Computed values

Crystal, Space group, Case, Method, Remark, Result
unsupported (100) nanosheet comprising 8 cationic layers of t-HfO₂ (P42/nmc), -, "indexed on a 3.6 × 3.6 × 5.2 Å cell, at +3% biaxial strain, bare", PBEsol on r²SCAN+rVV10 geometries, not checked against measurements, energy of the equally strained crystal that it was cut from relative to the bulk monoclinic (P21/c) phase without strain 186.1 meV per cation
"InGaZnO₄ (amorphous, low density, 5.53 g/cm³)", -, "O atom (bonded to 3 In and 1 Zn; 3.25 Å from the defect) at an O vacancy holding two H (charge +2; as one H on metal and a hydroxyl; the missing O was bonded to 3 In and 1 Ga; nearest metals Ga at 1.9 Å, In at 2.3 Å, In at 2.4 Å, In at 2.6 Å and In at 3.5 Å)", r²SCAN, "not checked against measurements; a learned potential made the glass; includes a lasting rearrangement of the glass; without the cell's charged background, about 0.2 eV higher per unit of positive charge; with the core hole its sign may differ", initial-state O 1s binding-energy shift (relative to its element's mean in the defect-free film) -0.28 eV; initial-state O 1s binding-energy shift (relative to the same atom without the defect) 0.06 eV
CaF2, Fm-3m, Sn on Ca's site, HSE, -, "distance from the Sn atom to its nearest neighbour, F (charge +2) 2.10 Å; displacement of the Sn atom from the lattice site (charge +2) 0.00 Å; distance from the Sn atom to its nearest neighbour, F (charge -2) 2.44 Å; displacement of the Sn atom from the lattice site (charge -2) 0.38 Å; distance from the Sn atom to its nearest neighbour, F (charge -3) 2.41 Å; displacement of the Sn atom from the lattice site (charge -3) 0.84 Å"
CH₃CHCH* dissociation to CH₃CCH* + H* on the CoAl(110) surface exposing both Al and Co, -, -, harmonic transition-state theory on optB88-vdW//rev-vdW-DF2, the same calculation in rev-vdW-DF2 missed its lab check on barriers, "log10 of the forward rate constant in s⁻¹ (200 °C) 8.0; log10 of the forward rate constant in s⁻¹ (300 °C) 8.9; log10 of the forward rate constant in s⁻¹ (400 °C) 9.5; log10 of the backward rate constant in s⁻¹ (300 °C, per site at unit coverages) 1.5"